Computed values

Compound, System, Theory, Remark, Transition-state energy relative to the separately adsorbed reactants [eV]
reaction RhCl(CO)₂* + O* → RhCl(CO)* + CO₂* on Rh(111) precovered with 9.9 O per nm², 1.01 nm² cell, RPBE//rev-vdW-DF2, "the layer rearranges into a higher form than its reference, and a lower one may exist; the search may have missed a lower arrangement of the layer; the barrier may be too low, as DFT didn't follow the whole path; DFT didn't follow the whole path", 1.41